Simulation summary

Formula  Space group  Case  Theory  Remark  Result
TiHfSi2  Amm2  -  hybrid DFT (HSE06)  -  electronic DOS in a window of about ±0.2 eV centered on the Fermi energy 0.239 states/eV per atom; average vF 4.600 10⁵ m/s
Sn2S3Se  Ima2  -1% biaxial strain in the (001) plane  hybrid DFT (HSE06)  -  calculated band gap Eg 1.53 eV
Cd2HgIn3Sb3S3  Cm  -  DFT-PBEsol  -  bulk elastic modulus 46 GPa
AgRbCsSb  Ama2  under biaxial strain of +1.5% in the (001) plane  PET-OMAD-S (machine-learned potential)  -  V/N 39.3 Å³/atom
Zn2CdHg3O6  P1  -  DFT-PBEsol  -  bulk elastic modulus 102 GPa
WTaCN  Pmn21  -  DFT-PBEsol  -  E_f -0.54 eV atom⁻¹
spinel cadmium indate  -  under biaxial strain of -2.4% in the (111) plane  DFT (r2SCAN)  -  strain energy Es 12.58 meV per atom; mean in-plane stress (negative in compression) -6.151 GPa
MgBaN12  F222  -  HISS  -  ω_max(Γ) of the simulation cell 2265 cm^-1
TiKCsF6  P312  -  rev-vdW-DF2  -  V/N 22.2 Å³/atom
Ti3Zr2HfN6  C2/m  -  WC  -  electronic DOS in a window of about ±0.4 eV centered on the Fermi energy 0.395 states/eV per atom
HfIn2MgO6  R3  -4.5% [11-20] uniaxial strain  hybrid DFT (HSE06)  -  calculated smallest valence-to-conduction band gap at the same k-point 4.234 eV; strain energy Es 15.55 meV per atom; uniaxial stress (+ tensile, − compressive) -8.712 GPa
Mo2ReNbSe8  Pmm2  -  r²SCAN+D3(BJ)  -  electronic DOS in a window of about ±0.4 eV centered on the Fermi energy 0.397 states/eV per atom
ScNiSn  P63mc  -  PET-OMat-S (machine-learned potential)  -  Hill shear modulus 45.21 GPa; E_Hill 116.9 GPa; single-crystal elastic constant C11 180.1 GPa; single-crystal elastic constant C12 94.42 GPa; single-crystal elastic constant C13 62.51 GPa; single-crystal elastic constant C33 102.5 GPa
BaPt2As2  I4/mmm  -  PET-OMAD-S (machine-learned potential)  -  bulk elastic modulus 86 GPa
Ru3WTa4  P4/mmm  -  AM05  -  electronic DOS in a window of about ±0.2 eV centered on the Fermi energy 0.899 states/eV per atom
GeSiN2O  Cc  -  hybrid DFT (HSE06)  -  calculated smallest valence-to-conduction band gap at the same k-point 5.571 eV
Sn2Mg2GeO8  C2  -  DFT (r2SCAN)  doubtful  hole effective mass (harmonic mean over directions) 2.623 mₑ
CdPt2Y2  C2/m  -  hybrid DFT (HSE06)  -  V/N 21.8 Å³/atom
PtPd2Au  P4/mmm  -  HSEsol  -  calculated band gap Eg 0.00 eV
NaLiTiF6  P312  -  DFT-PBEsol  -  Hill shear modulus 26.47 GPa; E_Hill 67.69 GPa; ω_max(Γ) of the simulation cell 589.3 cm^-1; energy of mixing ΔE_mix (reference states: Li2TiF6 and Na2TiF6, both in space group P-31m) 14.86 meV per atom; VRH Poisson's ratio 0.279; longitudinal sound velocity vl (polycrystalline) 5.309 km s⁻¹
KLi2F3  I4/mmm  -  RPA@r²SCAN  -  E_f -3.07 eV atom⁻¹
BiIn4Sb3  P-43m  +2.4% [001] uniaxial strain  DFT-PBEsol  -  lowest q = 0 optical phonon frequency ν_opt (minus sign if imaginary) 29.65 cm^-1
WTl6O12  R-3  at the lattice parameters of Sc6WO12  hybrid DFT (HSE06)  -  calculated band gap Eg 2.22 eV
CoPtSi  F-43m  -  HSEsol  without LO-TO splitting  ω_max(Γ) 400 cm^-1
SnInPd  F-43m  -  hybrid DFT (HSE06)  -  V/N 22.1 Å³/atom
In2Ga2As3Sb  Cmm2  -  SG4  -  E_f -0.13 eV atom⁻¹
IrPTe  P213  -  hybrid DFT (HSE06)  -  effective mass of electrons 0.61 mₑ
TlSe-type InKS2  -  -  CAM-B3LYP  -  calculated smallest valence-to-conduction band gap at the same k-point 5.996 eV
BiZr4As3Se4  Cm  -  DFT-PBEsol  -  electronic DOS in a window of about ±0.4 eV centered on the Fermi energy 0.206 states/eV per atom; Hill shear modulus 61.13 GPa; E_Hill 151.7 GPa; ω_max(Γ) of the simulation cell 258.6 cm^-1; energy of mixing ΔE_mix (reference states: ZrAsSe and ZrBiSe, both in space group Immm) 7.888 meV per atom; VRH Poisson's ratio 0.241
Ir5Tl  Cmmm  -  DFT-PBEsol  -  bulk elastic modulus 289 GPa
Cd5PbSSe5  R3  on the lattice of Cd5HgSSe5  DFT-PBEsol  doubtful: a control may not isolate what it is meant to, or may not be quite as described  lowest q = 0 optical phonon frequency ν_opt (minus sign if imaginary) 25.57 cm^-1
Ga3Zn3Hf  R-3m  at the lattice parameters of VZn3Ga3  DFT-PBEsol  -  electronic DOS in a window of about ±0.2 eV centered on the Fermi energy 0.273 states/eV per atom